- Sc₃Pt₄Si₄ [Immm, no. 71]: r2SCAN interband ε2 (3 eV) 13, interband ε2 (5 eV) 10
- SrReN3 [C2/c]: r2SCAN electron density of states mass 4.5 m_e, effective density of conduction states at 300 K 2.4e+20 per cm³, distance to the next conduction band 0.03 eV, hole mass 7.7 m_e, hole density of states mass 9.4 m_e, effective density of valence states at 300 K 7.2e+20 per cm³
- Sc5MgAl6 [Immm]: r2SCAN volume 19.0 Å³/atom
- YPtP [P6₃/mmc, no. 194]: r2SCAN plasma frequency 3.48 eV, rms Fermi velocity 5.30 ×10⁵ m/s, resistivity times mean free path 22.6 ×10⁻¹⁶ Ω m², lowest plasma frequency 3.43 eV, highest plasma frequency 3.51 eV, resistivity times mean free path along best axis 19.6 ×10⁻¹⁶ Ω m²
- NaCuMnSe₃ [P2₁/m, no. 11]: r2SCAN volume 20.8 Å³/atom
- Fr₄PoSe [P4/mmm, no. 123]: r2SCAN+rVV10 shifted to the HSE06 gap refractive index at long wavelengths 2.03, electronic permittivity 4.10, refractive index at 589 nm 2.22, birefringence at long wavelengths 0.012, birefringence at 589 nm 0.018, onset of direct absorption at 1 per μm 2.41 eV
- RbAgCo₂Cl₆ [C2/c, no. 15]: r2SCAN+U+rVV10 nearest neighbours (Co–Cl) 2.23 Å, nearest neighbours (Ag–Cl) 2.70 Å, nearest neighbours (Rb–Cl) 3.23 Å
- Cs₂CeMg₃Cl₁₂ [R3̄m, no. 166]: r2SCAN+rVV10 shifted to the HSE06 gap refractive index at long wavelengths 1.69, electronic permittivity 2.86, refractive index at 589 nm 1.76, birefringence at long wavelengths 0.006, birefringence at 589 nm 0.000, onset of direct absorption at 1 per μm 2.63 eV